{"formula": "GeN8PbSi4", "sg": "F-43m", "xc": "DFT-PBEsol", "lowest zone-centre optic mode frequency (negative when imaginary) [cm^-1]": 167.0, "ε∞ (isotropic average)": 6.740, "long-wavelength refractive index n∞ averaged over polarisation directions": 2.596, "Δn (ne − no)": 0.000}
{"formula": "Mo4S4SeTe3", "sg": "Pm", "xc": "PET-OMat-S+D3(BJ) (machine-learned potential)", "lowest zone-centre optic mode frequency (negative when imaginary) [cm^-1]": 19.00}
{"formula": "CN3Ti4", "sg": "Pm-3m", "case": "2.5 GPa", "xc": "DFT-PBEsol", "lowest zone-centre optic mode frequency (negative when imaginary) [cm^-1]": 282.1}
{"formula": "MoO9W2", "sg": "Cmmm", "xc": "vdW-DF-cx", "lowest zone-centre optic mode frequency (negative when imaginary) [cm^-1]": -369.5}
{"formula": "Al2AsO8P", "sg": "P222", "xc": "SevenNet-l3i5+D3(BJ) (machine-learned potential)", "lowest zone-centre optic mode frequency (negative when imaginary) [cm^-1]": 70.86}
{"formula": "K2NiF4-type O4SnSr2", "sg": "I4/mmm", "xc": "DFT-PBEsol", "lowest zone-centre optic mode frequency (negative when imaginary) [cm^-1]": 81.20}
{"formula": "BaO6SrZr2", "sg": "P4/mmm", "xc": "DFT-PBEsol", "lowest zone-centre optic mode frequency (negative when imaginary) [cm^-1]": -44.44}
{"formula": "Na2SnMoO6", "sg": "R-3", "xc": "DFT-PBEsol", "lowest zone-centre optic mode frequency (negative when imaginary) [cm^-1]": 66.93}
{"formula": "AlGaSe3", "sg": "R-3", "xc": "MACE-MPA-0 (machine-learned potential)", "lowest zone-centre optic mode frequency (negative when imaginary) [cm^-1]": 39.95}
{"formula": "AuInO", "sg": "Cmme", "xc": "MACE-MPA-0 (machine-learned potential)", "lowest zone-centre optic mode frequency (negative when imaginary) [cm^-1]": -49.23}
{"formula": "AlGa3In2Sb6", "sg": "P3m1", "xc": "PET-MAD-S 1.6 (machine-learned potential)", "lowest zone-centre optic mode frequency (negative when imaginary) [cm^-1]": 25.31}
{"formula": "Al2MgO4", "sg": "Imma", "case": "under biaxial strain of +2.4% in the (010) plane, other dimensions fixed", "xc": "PET-OMat-S (machine-learned potential)", "lowest zone-centre optic mode frequency (negative when imaginary) [cm^-1]": 208.2}